{"formula": "3C-SiC", "sg": "F-43m", "case": "B on C's site next to B on C's site, 3C polytype, charge +1, spin 1/2, about Cs symmetry, nucleus: Si with 3 C at 1.88 to 1.89 Å and 1 B at 1.96 Å, 1.96 Å from the atom with the most spin, mean of 2 alike", "xc": "HSE06", "remark": "probably depends on the cell's size", "spin density integrated over the atom's Voronoi cell [electrons]": 0.016, "Ns↑ − Ns↓ in the atom's PAW sphere [electrons]": -0.001, "p-projected spin magnetization within the atom's PAW sphere [electrons]": 0.010, "atomic d spin population ρd (PAW sphere) [electrons]": 0.007}
{"formula": "reaction Ru(acac)2(CO)2* + O* → Ru(acac)(CO)2* + CH3C(O)2CHC(CH3)O* on Ru(10-15) precovered with 5.9 O per nm²", "case": "1.69 nm² cell, acac: acetylacetonate", "xc": "optB88-vdW//rev-vdW-DF2", "remark": "the same calculation in rev-vdW-DF2 missed its lab check on clean surfaces' barriers; the barrier may be too high, as the path starts above the reactants' lowest state; the saddle has no imaginary mode on a rigid slab; the layer rearranges into a higher form than its reference, and a lower one may exist; the search may have missed a lower arrangement of the layer; the clean surface was searched harder than the layer; DFT didn't follow the whole path; the clean surface's cell may differ in width; the clean surface's value is doubtful; it binds differently on the clean surface", "transition-state energy relative to that on the clean surface, both referenced to the gas phase [eV]": 2.77}
{"formula": "zinc-blende SiGe", "sg": "F-43m", "case": "Zn on Si's site, an ordered alloy, charge 0, spin 1, about C3v symmetry, nucleus: Si with 4 Ge at 2.40 Å, 6.04 Å from the atom with the most spin, mean of 6 alike", "xc": "DD-PBE0 on HSE06 geometries", "remark": "probably depends on the cell's size", "spin density integrated over the atom's Voronoi cell [electrons]": 0.014}
{"formula": "bare (001) surface of monoclinic HfO2", "case": "surface Hf atom (bonded to 6 O; 0.9 Å below the adsorbate-free surface's top heavy atom) beside intact adsorbed BCl3, surface coverage 0.95 nm⁻²", "xc": "PBEsol ΔSCF on r2SCAN+rVV10 geometries", "remark": "its lab check passed, but had no case like this; the surface is metastable, as it has a lower form; at best metastable, as a reacted form is lower; a bond of the surface opens; less sure for a transition metal in a compound", "binding energy offset of the hafnium 4f7/2 photoemission peak from the substrate's own peak [eV]": -0.01}
{"formula": "diamond (C)", "case": "defect pair of Mg on a lattice site and N on a lattice site (Mg_C–N_C), charge +1, spin 1, about C3v symmetry, nucleus: C with 4 C at 1.52 to 1.55 Å, 2.32 Å from the atom with the most spin, mean of 6 alike", "xc": "HSE06", "¹³C Fermi contact term a [MHz]": 12.0, "¹³C anisotropic hyperfine parameter b (A∥ = a + 2b) [MHz]": 2.55, "spin density integrated over the atom's Voronoi cell [electrons]": 0.036, "Ns↑ − Ns↓ in the atom's PAW sphere [electrons]": 0.004, "p-projected spin magnetization within the atom's PAW sphere [electrons]": 0.024}
{"formula": "amorphous SiO2 with a surface OH density of 4.1 nm⁻²", "case": "reaction O-H* + O-As(NMe2)2* → (O)2As(NMe2)* + HNMe2 (later ligand exchange; following O-H* + As(NMe2)3 → O-As(NMe2)2* + HNMe2; the grafted As is bonded to one O of the surface), 1.45 nm² surface cell", "xc": "HSE06-D3(BJ)//r2SCAN+rVV10", "remark": "one patch of a glass that a learned potential made", "calculated thin-slab band gap including surface states before the reaction [eV]": 5.34, "top of the slab's occupied states referenced to vacuum before the step [eV]": -6.55, "slab LUMO energy relative to vacuum before the reaction step [eV]": -1.21, "calculated band gap of the thin slab after the reaction step (surface states included, any gas-phase product removed) [eV]": 5.20, "E_HOMO (slab, vs. vacuum, after reaction, any gas product removed) [eV]": -6.69, "E_LUMO of the reacted slab vs. vacuum (any gas-phase product removed) [eV]": -1.50}
{"formula": "alpha-Al2O3", "sg": "R-3c", "case": "Mg on Al's site next to N on O's site, charge +3, spin 1/2, about C1 symmetry, nucleus: Al with 6 O at 1.84 to 1.97 Å, 2.73 Å from the atom with the most spin", "xc": "PBEsol on HSE06 geometries", "remark": "the isotropic part lacks core polarization", "²⁷Al isotropic hyperfine coupling constant [MHz]": 19.8, "axial part b of the aluminum-27 hyperfine interaction (A∥ = A_iso + 2b) [MHz]": 2.57}
{"formula": "β-Si3N4(0001) with 6.0 NH2 and 6.0 NH per nm²", "case": "band of the rock of NH2 bonded to Si (mixed with the bend of CH bonded to two C and Ru; 2 modes per cell) at the reacting site after the step N-H* + RuCp2 → N-Ru(C5H5)* + CpH, 1.5 nm² cell", "xc": "PBEsol", "remark": "not checked against measurements; the product may have lower forms; rough, from few k-points", "integrated IR absorption intensity per cell, summed over both in-plane polarisations [km/mol]": 280}
{"formula": "N at the symmetric Σ3 (111)[1-10] tilt GB in body-centered cubic W", "case": "interstitial solute, 5.75×10¹⁴ atoms/cm²", "xc": "r2SCAN", "shortest nitrogen-tungsten distance [angstrom]": 2.10, "Bader-analysis charge state of the nitrogen solute (negative = electrons gained) [e]": -1.60, "Δδn (normal expansion, relative to clean GB) [angstrom]": 0.03}
{"formula": "clean Ta-terminated θ-TaN(0001)", "case": "ordered monolayer of the thiol C12H26S (R-SH → RS* + ½ H2, R = dodecyl), packing density 4.48 molecules/nm², 1 per supercell", "xc": "BEEF-vdW on rev-vdW-DF2 geometries", "remark": "this kind of calculation missed its lab check; such changes were mostly too negative", "overlayer-induced change in work function ΔW [eV]": -1.88}
{"formula": "H-covered Si(100)-p(2×1) with all dimers doubly occupied (one H per dimer Si)", "case": "Co atom (in C2HCoO2; bonded to H and 2 C, and to 3 Si of the surface) of the adsorbed product of the step Si-H* + CoCp(CO)2 → Si-Co(CO)2* + CpH, surface coverage 0.85 nm⁻²", "xc": "r2SCAN+rVV10", "remark": "the product may have lower forms", "r(Co-H) [angstrom]": 1.61, "shortest Co-C bond distance [angstrom]": 1.74, "maximum Co–C bond length [angstrom]": 1.76, "smallest r(Co–Si) to a substrate atom [angstrom]": 2.25, "Co-Si bond length to surface (max) [angstrom]": 2.38, "height above the topmost non-hydrogen atom of the adsorbate-free surface [angstrom]": 1.1}
{"formula": "Ir(EtCp)(CO)2 adsorbed on Ir(111) precovered with 5.6 CO per nm²", "case": "1.61 nm² surface supercell", "xc": "r2SCAN+rVV10//rev-vdW-DF2", "remark": "the same calculation in rev-vdW-DF2 missed its lab check on clean surfaces", "energy of adsorption (negative = exothermic) [eV]": -3.23}
{"formula": "aqueous cleavage of the Si-N bond of Si(OSiH3)3-NHSiH3 (a cluster model of silicon oxynitride) by HO2⁻ (keeping its O-O bond)", "case": "3 additional explicit water molecules, 1 M etchant, associative mechanism", "xc": "PBE0-D3(BJ)/SMD//B3LYP-D4", "remark": "this method missed its lab check; the change with temperature is unreliable; ωB97M-V's Si-N barriers are far below those from measured etch rates", "per-bond log10 TST rate (rate in s⁻¹) for 1 M etchant at T = 80 °C": 5.7}
{"formula": "beta-Ga2O3", "sg": "C2/m", "case": "Mo on Ga's site, charge +2, spin 1/2, on the Ga site with 6 O at a mean 2.00 Å, about Cs symmetry, nucleus: Mo with 6 O at 1.90 to 2.09 Å, part of the defect and with the most spin", "xc": "HSE06", "remark": "transition-metal guests' couplings missed their lab check; the orbital term is left out, and may be large", "smallest-magnitude principal value of the ⁹⁵Mo hyperfine tensor [MHz]": 33.0, "⁹⁵Mo hyperfine A-tensor eigenvalue with the middle absolute value [MHz]": 48.5, "⁹⁵Mo hyperfine A-tensor eigenvalue with the largest absolute value [MHz]": 146, "core-polarization contribution to the isotropic ⁹⁵Mo hyperfine constant [MHz]": 19.2}
{"formula": "vacancy on the Ga site near the interface of SiO2 and GaN (1-100)", "case": "3.4 Å from interface 2 on the GaN side, site with 4 N neighbors", "xc": "TASK", "remark": "one site in one model; the defect moves or rebonds away from this site; a broken-symmetry spin state; the same calculation in HSE06 missed its lab check", "effective correlation energy U for defect charge q = +2 [eV]": -1.59, "effective correlation energy U for defect charge q = +1 [eV]": 0.36}
{"formula": "H_i in a-In-Sn-Zn-O (In:Sn:Zn = 3:1:2)", "case": "-1 charge state, H–Zn and H–In bond lengths 1.79 and 1.80 Å, shortest H···O distance 2.46 Å", "xc": "r2SCAN", "remark": "a learned potential made the glass; this method's wavenumbers just missed their lab check", "ω_max of H (harmonic) [cm^-1]": 1544, "Bader atomic charge of H [e]": -0.42}
{"formula": "the reaction CHCC* → CCC* + H* on Al-terminated D023-ZrAl3(110)", "xc": "harmonic transition-state theory on RPBE//rev-vdW-DF2", "log10 k_fwd (s⁻¹) at 200 °C": 1.5, "log10 k_fwd (s⁻¹) at 300 °C": 3.5, "log10 k_fwd (s⁻¹) at 400 °C": 5.0, "log10 kb (s⁻¹ per site, unit coverages) at 300 °C": 1.8}
{"formula": "Ba-substituted Ruddlesden-Popper Sr4Ti3O10 (2 Ba on Sr sites per 2 f.u.)", "case": "most stable configuration found, fully relaxed (zero stress), space group I4mm, RP cell axes ordered a ≤ b, single domain, clamped, 0 K", "xc": "LDA", "remark": "the same calculation in r2SCAN+rVV10 missed its lab check; functionals disagree over twofold along one direction; functionals disagree on whether it's polar; the cell is polar, so this may be a frozen ferroelectric's response", "orientationally averaged static dielectric constant": 200, "static dielectric tensor component εaa": 281, "static εr along b": 281, "εc(0)": 38.0}
{"formula": "second intermediate in the aqueous cleavage of the Si-O bond of Si(OH)3-OH by HF", "case": "4 further explicit waters, etchant at 1 mol/L, associative path; at this point: adduct", "xc": "ωB97M-V/SMD//B3LYP-D4", "bond order (Wiberg) of the Si–O linkage to the departing fragment": 0.42, "intrinsic atomic orbital partial charge on the central silicon atom [e]": 1.93, "IAO-derived partial atomic charge on the O being displaced [e]": -0.73, "Wiberg bond index of the newly formed Si–F bond": 0.51}
{"formula": "clean Ge(100)-p(2×2) surface with asymmetric dimers", "case": "surface Ge atom (bonded to 3 Ge, and to N of the adsorbate; 0.5 Å below the adsorbate-free surface's top heavy atom; one of 2 alike) beside intact adsorbed Sn(NMe2)4, surface coverage 0.78 nm⁻²", "xc": "HSE06 ΔSCF on r2SCAN+rVV10 geometries", "remark": "its lab check passed, but had no case like this; a 3p hole stands in for the 3d one; at best metastable, as a reacted form is lower", "Ge 3d5/2 BE (vs. E_vac of the adsorbate-free surface, one-point calibration to experiment) [eV]": 34.25, "binding energy offset of the germanium 3d5/2 photoemission peak from the substrate's own peak [eV]": 0.43}
{"formula": "an adlayer of cod on Rh(100)", "case": "1.82 nm² cell, cod: 1,5-cyclooctadiene", "xc": "rev-vdW-DF2", "remark": "a forced packing, past saturation", "electron work function at a surface coverage of 4.4 nm⁻² [eV]": 3.93, "mean Bader charge per adsorbate at 4.4 per nm² [e]": -0.18, "electron work function at a surface coverage of 5.0 nm⁻² [eV]": 3.83, "mean Bader charge per adsorbate at 5.0 per nm² [e]": -0.20}
{"formula": "bare Pd(111)", "case": "O atom (bonded to Ru, and to Pd of the surface; one of 3 alike) of intact adsorbed RuO4, coverage 0.95 per nm²", "xc": "r2SCAN ΔSCF on r2SCAN+rVV10 geometries", "remark": "its lab check passed, but had no case like this", "O 1s BE (vs. EF, one-point calibration to experiment) [eV]": 529.55}
{"formula": "Pd2Si", "sg": "P-62m, hexagonal", "case": "Pd vacancy migration, self-diffusion", "xc": "RPBE on r2SCAN geometries", "remark": "not checked against measurements; activation energies built on it missed their lab check", "Em (3D) [eV]": 0.80}
{"formula": "monoclinic ZrO2", "sg": "P21/c", "case": "Ge on Zr's site next to Ti on Zr's site, charge +1, spin 1/2, about C1 symmetry, nucleus: O with 1 Ti at 1.91 Å and 2 Zr at 2.11 to 2.14 Å, 2.57 Å from the atom with the most spin", "xc": "HSE06", "remark": "a lower, rearranged state exists", "a_iso(¹⁷O) [MHz]": -4.47, "axial component of the ¹⁷O hyperfine tensor, (A∥ − A_iso)/2 [MHz]": -3.31, "¹⁷O quadrupole coupling constant [MHz]": -1.65, "ηQ": 0.13, "spin density integrated over the atom's Voronoi cell [electrons]": 0.017, "Ns↑ − Ns↓ in the atom's PAW sphere [electrons]": 0.001}